With scalar-relativistic Hartree-Fock, we obtain for an isolated pair of neutral S and Sc atoms (lowest electronic state found, relative to the separate atoms) (remark: not checked against measurements) an interaction energy ΔE_int at 1 Å of 80.19 eV, an interaction energy ΔE_int at 1.1 Å of 52.55 eV, an interaction energy ΔE_int at 1.2 Å of 35.34 eV, an interaction energy ΔE_int at 1.3 Å of 23.91 eV, an interaction energy ΔE_int at 1.4 Å of 15.65 eV and an interaction energy ΔE_int at 1.5 Å of 9.588 eV.
With scalar-relativistic Hartree-Fock, we obtain for the isolated neutral N–La diatomic system (lowest electronic state found, relative to the separate atoms) (remark: not checked against measurements) an interaction energy ΔE_int at 0.2 Å of 7239.7 eV, an interaction energy ΔE_int at 0.25 Å of 4454.1 eV, an interaction energy ΔE_int at 0.3 Å of 2939.3 eV, an interaction energy ΔE_int at 0.35 Å of 2047.6 eV, an interaction energy ΔE_int at 0.4 Å of 1468.7 eV and an interaction energy ΔE_int at 0.45 Å of 1067.7 eV.
With scalar-relativistic Hartree-Fock, we obtain for an isolated pair of neutral O and Cu atoms (lowest electronic state found, relative to the separate atoms) (remark: not checked against measurements) an interaction energy ΔE_int at 0.4 Å of 902.5 eV, an interaction energy ΔE_int at 0.45 Å of 625.1 eV, an interaction energy ΔE_int at 0.5 Å of 441.4 eV, an interaction energy ΔE_int at 0.6 Å of 234.4 eV, an interaction energy ΔE_int at 0.7 Å of 133.6 eV and an interaction energy ΔE_int at 0.8 Å of 79.51 eV.
With scalar-relativistic ωB97M-V, we obtain for the isolated neutral Pd–Pb diatomic system (lowest electronic state found, relative to the separate atoms) (remark: not checked against measurements; lacks spin-orbit coupling, which matters here) an interaction energy ΔE_int at 2 Å of 1.482 eV, an interaction energy ΔE_int at 2.2 Å of -0.910 eV and an interaction energy ΔE_int at 2.4 Å of -1.581 eV.
With scalar-relativistic MP2, we obtain for the isolated neutral N–Br diatomic system (lowest electronic state found, relative to the separate atoms) (remark: not checked against measurements) an interaction energy ΔE_int at 0.125 Å of 11491.2 eV, an interaction energy ΔE_int at 0.15 Å of 8270.3 eV, an interaction energy ΔE_int at 0.2 Å of 4750.0 eV, an interaction energy ΔE_int at 0.25 Å of 3046.2 eV, an interaction energy ΔE_int at 0.4 Å of 990.8 eV and an interaction energy ΔE_int at 0.45 Å of 713.1 eV.
Calculations on the isolated neutral Ne–Sn diatomic system (lowest electronic state found, relative to the separate atoms) with scalar-relativistic CCSD(T) (remark: not checked against measurements) yield an interaction energy ΔE_int at 0.2 Å of 9132.6 eV, an interaction energy ΔE_int at 0.25 Å of 5617.9 eV, an interaction energy ΔE_int at 0.3 Å of 3700.5 eV, an interaction energy ΔE_int at 0.35 Å of 2581.8 eV, an interaction energy ΔE_int at 0.4 Å of 1857.9 eV and an interaction energy ΔE_int at 0.45 Å of 1348.1 eV.
Calculations on the isolated neutral Na–Kr diatomic system (lowest electronic state found, relative to the separate atoms) with scalar-relativistic r2SCAN (remark: not checked against measurements) yield an interaction energy ΔE_int at 3 Å of 0.122 eV, an interaction energy ΔE_int at 3.25 Å of 0.069 eV and an interaction energy ΔE_int at 3.5 Å of 0.038 eV.
Calculations on the isolated neutral He–Rh diatomic system (lowest electronic state found, relative to the separate atoms) with scalar-relativistic PBE0 (remark: not checked against measurements) yield an interaction energy ΔE_int at 1.3 Å of 2.932 eV, an interaction energy ΔE_int at 1.4 Å of 1.716 eV, an interaction energy ΔE_int at 1.5 Å of 1.037 eV, an interaction energy ΔE_int at 1.6 Å of 0.675 eV, an interaction energy ΔE_int at 1.8 Å of 0.423 eV and an interaction energy ΔE_int at 2 Å of 0.348 eV.
With scalar-relativistic Hartree-Fock, we obtain for the isolated neutral Rh–Pb diatomic system (lowest electronic state found, relative to the separate atoms) (remark: not checked against measurements; lacks spin-orbit coupling, which matters here) an interaction energy ΔE_int at 1.8 Å of 11.10 eV, an interaction energy ΔE_int at 2 Å of 4.484 eV, an interaction energy ΔE_int at 2.2 Å of 1.643 eV and an interaction energy ΔE_int at 2.4 Å of 0.402 eV.
With scalar-relativistic Hartree-Fock, we obtain for the isolated neutral F–V diatomic system (lowest electronic state found, relative to the separate atoms) (remark: not checked against measurements) an interaction energy ΔE_int at 1.5 Å of -1.766 eV.
Calculations on the isolated neutral Li–Se diatomic system (lowest electronic state found, relative to the separate atoms) with scalar-relativistic Hartree-Fock (remark: not checked against measurements) yield an interaction energy ΔE_int at 0.1 Å of 7178.1 eV, an interaction energy ΔE_int at 0.125 Å of 4990.4 eV, an interaction energy ΔE_int at 0.15 Å of 3618.2 eV, an interaction energy ΔE_int at 0.2 Å of 2061.4 eV, an interaction energy ΔE_int at 0.25 Å of 1279.4 eV and an interaction energy ΔE_int at 0.3 Å of 854.3 eV.
With scalar-relativistic CCSD(T), we obtain for the isolated neutral Ar–Zn diatomic system (lowest electronic state found, relative to the separate atoms) (remark: not checked against measurements) an interaction energy ΔE_int at 3 Å of 0.164 eV, an interaction energy ΔE_int at 3.25 Å of 0.078 eV and an interaction energy ΔE_int at 3.5 Å of 0.035 eV.
Calculations on the isolated neutral N–Sn diatomic system (lowest electronic state found, relative to the separate atoms) with scalar-relativistic Hartree-Fock (remark: not checked against measurements) yield an interaction energy ΔE_int at 1 Å of 62.37 eV, an interaction energy ΔE_int at 1.1 Å of 40.00 eV, an interaction energy ΔE_int at 1.2 Å of 25.02 eV, an interaction energy ΔE_int at 1.3 Å of 15.13 eV, an interaction energy ΔE_int at 1.4 Å of 8.777 eV and an interaction energy ΔE_int at 1.5 Å of 4.860 eV.
With scalar-relativistic CCSD(T), we obtain for an isolated pair of neutral He and V atoms (lowest electronic state found, relative to the separate atoms) (remark: not checked against measurements) an interaction energy ΔE_int at 0.7 Å of 47.74 eV, an interaction energy ΔE_int at 0.8 Å of 30.88 eV, an interaction energy ΔE_int at 0.9 Å of 19.96 eV, an interaction energy ΔE_int at 1 Å of 12.77 eV, an interaction energy ΔE_int at 1.1 Å of 8.084 eV and an interaction energy ΔE_int at 1.2 Å of 5.104 eV.
With scalar-relativistic PBE0, we obtain for the isolated neutral Y–Os diatomic system (lowest electronic state found, relative to the separate atoms) (remark: not checked against measurements; lacks spin-orbit coupling, which matters here) an interaction energy ΔE_int at 1.1 Å of 135.2 eV, an interaction energy ΔE_int at 1.2 Å of 81.44 eV, an interaction energy ΔE_int at 1.3 Å of 48.02 eV, an interaction energy ΔE_int at 1.4 Å of 27.10 eV, an interaction energy ΔE_int at 1.5 Å of 14.08 eV and an interaction energy ΔE_int at 1.6 Å of 6.169 eV.
Calculations on the isolated neutral W–Pt diatomic system (lowest electronic state found, relative to the separate atoms) with scalar-relativistic r2SCAN (remark: not checked against measurements) yield an interaction energy ΔE_int at 0.45 Å of 7599.8 eV, an interaction energy ΔE_int at 0.5 Å of 5337.5 eV, an interaction energy ΔE_int at 0.6 Å of 2700.4 eV, an interaction energy ΔE_int at 0.7 Å of 1477.4 eV, an interaction energy ΔE_int at 0.8 Å of 843.4 eV and an interaction energy ΔE_int at 0.9 Å of 495.0 eV.
Calculations on an isolated pair of neutral Ne and Lu atoms (lowest electronic state found, relative to the separate atoms) with scalar-relativistic CCSD(T) (remark: not checked against measurements) yield an interaction energy ΔE_int at 2.2 Å of 0.703 eV, an interaction energy ΔE_int at 2.4 Å of 0.452 eV, an interaction energy ΔE_int at 2.6 Å of 0.294 eV, an interaction energy ΔE_int at 2.8 Å of 0.209 eV, an interaction energy ΔE_int at 3 Å of 0.138 eV and an interaction energy ΔE_int at 3.25 Å of 0.087 eV.
With scalar-relativistic CCSD(T), we obtain for an isolated pair of neutral Mn and Mo atoms (lowest electronic state found, relative to the separate atoms) (remark: not checked against measurements) an interaction energy ΔE_int at 1.3 Å of 17.39 eV, an interaction energy ΔE_int at 1.4 Å of 8.798 eV, an interaction energy ΔE_int at 1.5 Å of 4.129 eV, an interaction energy ΔE_int at 1.8 Å of 0.837 eV, an interaction energy ΔE_int at 2 Å of 0.263 eV and an interaction energy ΔE_int at 2.2 Å of -0.115 eV.
Calculations on the isolated neutral In–Tl diatomic system (lowest electronic state found, relative to the separate atoms) with scalar-relativistic MP2 (remark: not checked against measurements; lacks spin-orbit coupling, which matters here) yield an interaction energy ΔE_int at 1.2 Å of 144.7 eV, an interaction energy ΔE_int at 1.3 Å of 93.65 eV, an interaction energy ΔE_int at 1.4 Å of 60.45 eV, an interaction energy ΔE_int at 1.5 Å of 39.03 eV, an interaction energy ΔE_int at 1.6 Å of 25.14 eV and an interaction energy ΔE_int at 1.8 Å of 10.14 eV.
Calculations on the isolated neutral C–Ca diatomic system (lowest electronic state found, relative to the separate atoms) with scalar-relativistic PBE0 (remark: not checked against measurements) yield an interaction energy ΔE_int at 0.8 Å of 66.30 eV, an interaction energy ΔE_int at 0.9 Å of 37.88 eV, an interaction energy ΔE_int at 1 Å of 21.94 eV, an interaction energy ΔE_int at 1.1 Å of 13.02 eV, an interaction energy ΔE_int at 1.2 Å of 7.890 eV and an interaction energy ΔE_int at 1.3 Å of 4.772 eV.
With scalar-relativistic Hartree-Fock, we obtain for an isolated pair of neutral Li and Cs atoms (lowest electronic state found, relative to the separate atoms) (remark: not checked against measurements) an interaction energy ΔE_int at 0.1 Å of 10939.1 eV, an interaction energy ΔE_int at 0.125 Å of 7575.6 eV, an interaction energy ΔE_int at 0.15 Å of 5549.2 eV, an interaction energy ΔE_int at 0.2 Å of 3291.2 eV, an interaction energy ΔE_int at 0.25 Å of 2086.4 eV and an interaction energy ΔE_int at 0.3 Å of 1388.3 eV.
With scalar-relativistic ωB97M-V, we obtain for the isolated neutral Li–Mg diatomic system (lowest electronic state found, relative to the separate atoms) (remark: not checked against measurements) an interaction energy ΔE_int at 0.25 Å of 588.0 eV, an interaction energy ΔE_int at 0.3 Å of 413.7 eV, an interaction energy ΔE_int at 0.35 Å of 309.6 eV, an interaction energy ΔE_int at 0.4 Å of 239.1 eV, an interaction energy ΔE_int at 0.45 Å of 185.2 eV and an interaction energy ΔE_int at 0.5 Å of 143.1 eV.
With scalar-relativistic CCSD(T), we obtain for the isolated neutral Cl–Mn diatomic system (lowest electronic state found, relative to the separate atoms) (remark: not checked against measurements) an interaction energy ΔE_int at 0.2 Å of 8145.3 eV, an interaction energy ΔE_int at 0.25 Å of 5160.9 eV, an interaction energy ΔE_int at 0.3 Å of 3377.8 eV, an interaction energy ΔE_int at 0.35 Å of 2298.9 eV, an interaction energy ΔE_int at 0.4 Å of 1608.6 eV and an interaction energy ΔE_int at 0.45 Å of 1153.8 eV.
Calculations on the isolated neutral He–Cu diatomic system (lowest electronic state found, relative to the separate atoms) with scalar-relativistic LDA (remark: not checked against measurements) yield an interaction energy ΔE_int at 0.05 Å of 11415.8 eV, an interaction energy ΔE_int at 0.07 Å of 7174.3 eV, an interaction energy ΔE_int at 0.1 Å of 4215.6 eV, an interaction energy ΔE_int at 0.125 Å of 2953.8 eV, an interaction energy ΔE_int at 0.15 Å of 2167.5 eV and an interaction energy ΔE_int at 0.2 Å of 1258.0 eV.
With scalar-relativistic Hartree-Fock, we obtain for the isolated neutral N–Hg diatomic system (lowest electronic state found, relative to the separate atoms) (remark: not checked against measurements) an interaction energy ΔE_int at 1.8 Å of 2.784 eV, an interaction energy ΔE_int at 2 Å of 1.573 eV, an interaction energy ΔE_int at 2.2 Å of 1.000 eV and an interaction energy ΔE_int at 2.4 Å of 0.646 eV.
With scalar-relativistic Hartree-Fock, we obtain for an isolated pair of neutral Mg and Fe atoms (lowest electronic state found, relative to the separate atoms) (remark: not checked against measurements) an interaction energy ΔE_int at 1.6 Å of 7.889 eV, an interaction energy ΔE_int at 1.8 Å of 5.080 eV, an interaction energy ΔE_int at 2 Å of 3.124 eV, an interaction energy ΔE_int at 2.2 Å of 1.930 eV and an interaction energy ΔE_int at 2.4 Å of 1.295 eV.
With scalar-relativistic Hartree-Fock, we obtain for the isolated neutral Cd–Bi diatomic system (lowest electronic state found, relative to the separate atoms) (remark: not checked against measurements; lacks spin-orbit coupling, which matters here) an interaction energy ΔE_int at 2 Å of 6.870 eV, an interaction energy ΔE_int at 2.2 Å of 3.444 eV, an interaction energy ΔE_int at 2.4 Å of 1.627 eV, an interaction energy ΔE_int at 2.6 Å of 0.762 eV and an interaction energy ΔE_int at 2.8 Å of 0.378 eV.
With scalar-relativistic Hartree-Fock, we obtain for the isolated neutral Si–W diatomic system (lowest electronic state found, relative to the separate atoms) (remark: not checked against measurements; lacks spin-orbit coupling, which matters here) an interaction energy ΔE_int at 1.5 Å of 14.36 eV, an interaction energy ΔE_int at 1.6 Å of 9.245 eV, an interaction energy ΔE_int at 1.8 Å of 3.443 eV, an interaction energy ΔE_int at 2 Å of 0.824 eV and an interaction energy ΔE_int at 2.2 Å of -0.274 eV.
Calculations on an isolated pair of neutral S and Ag atoms (lowest electronic state found, relative to the separate atoms) with scalar-relativistic PBE0 (remark: not checked against measurements) yield an interaction energy ΔE_int at 0.6 Å of 793.0 eV, an interaction energy ΔE_int at 0.7 Å of 482.9 eV, an interaction energy ΔE_int at 0.8 Å of 289.9 eV, an interaction energy ΔE_int at 0.9 Å of 173.6 eV, an interaction energy ΔE_int at 1 Å of 106.2 eV and an interaction energy ΔE_int at 1.1 Å of 66.34 eV.
With scalar-relativistic LDA, we obtain for the isolated neutral Li–Co diatomic system (lowest electronic state found, relative to the separate atoms) (remark: not checked against measurements) an interaction energy ΔE_int at 0.07 Å of 10044.1 eV, an interaction energy ΔE_int at 0.1 Å of 5900.3 eV, an interaction energy ΔE_int at 0.125 Å of 4134.5 eV, an interaction energy ΔE_int at 0.15 Å of 3036.8 eV, an interaction energy ΔE_int at 0.2 Å of 1767.8 eV and an interaction energy ΔE_int at 0.25 Å of 1090.8 eV.
With scalar-relativistic r2SCAN, we obtain for the isolated neutral Nb–I diatomic system (lowest electronic state found, relative to the separate atoms) (remark: not checked against measurements) an interaction energy ΔE_int at 0.35 Å of 8441.1 eV, an interaction energy ΔE_int at 0.4 Å of 5795.5 eV, an interaction energy ΔE_int at 0.45 Å of 4163.4 eV, an interaction energy ΔE_int at 0.5 Å of 3098.7 eV, an interaction energy ΔE_int at 0.6 Å of 1788.4 eV and an interaction energy ΔE_int at 0.7 Å of 1041.2 eV.
Calculations on the isolated neutral Na–Fe diatomic system (lowest electronic state found, relative to the separate atoms) with scalar-relativistic LDA (remark: not checked against measurements) yield an interaction energy ΔE_int at 0.45 Å of 780.7 eV, an interaction energy ΔE_int at 0.5 Å of 564.6 eV, an interaction energy ΔE_int at 0.6 Å of 318.2 eV, an interaction energy ΔE_int at 0.7 Å of 194.4 eV, an interaction energy ΔE_int at 0.8 Å of 123.6 eV and an interaction energy ΔE_int at 0.9 Å of 78.10 eV.